DFT results

TaNi2Cu in Pmmn, No. 59 / DFT-r2SCAN / N(EF) with SOC 0.51 per eV per atom / E_coh with spin-orbit coupling 5.35 eV/atom
Co2NiCu in R-3m, No. 166 / DFT-r2SCAN / formation energy from the elements 0.08 eV/atom
NbFeSi in Pnma, No. 62 / DFT-r2SCAN / average spin moment ms per Fe site including the moments it induces 2.21 μB
PbIrBr6 in C2/m / r2SCAN+rVV10 / average Bader volume of Pb 25.5 Å³ / average Bader volume of Ir 15.9 Å³ / average Bader volume of Br 34.2 Å³
BaRhSnGe in P4/nmm, No. 129 / DFT-r2SCAN / N(EF) with SOC 0.38 per eV per atom
ZnSnF4 in C2/c, No. 15 / DFT-r2SCAN / electron mass 13° off the c-axis 0.92 mₑ / electron mass in a direction 13° away from the perpendicular to the b–c plane 1.7 mₑ / effective electron mass in the b direction 3.8 mₑ
Rb2CrSnCl6 in C2/m, No. 12 / r2SCAN+U+rVV10 / splitting between the top valence band and the next same-spin band 1.25 eV
MgFeCrO4 in P4122 / r2SCAN+U / density-of-states mass of conduction electrons 7.0 mₑ / Nc at 300 K 4.6e+20 cm^-3 / energy offset of the next same-spin conduction band 0.00 eV / energy offset to the CBM of the other spin channel 1.70 eV / hole effective mass 3.4 mₑ / DOS effective mass m*_DOS (holes) 2.6 mₑ
KCoRuP2 in I-4m2, No. 119 / DFT-r2SCAN / formation energy from the elements -0.67 eV/atom
CaCu2In9 in I4_1/amd, No. 141 / DFT-r2SCAN / formation energy from the elements -0.05 eV/atom
ZrNi4Ga in F-43m / DFT-r2SCAN / mean atoms-in-molecules (AIM) charge on Zr 1.63 e / mean atoms-in-molecules (AIM) charge on Ni -0.44 e / mean atoms-in-molecules (AIM) charge on Ga 0.12 e
RbKMnF4 in I4mm, No. 107 / r2SCAN+U / electron effective mass m* 0.53 mₑ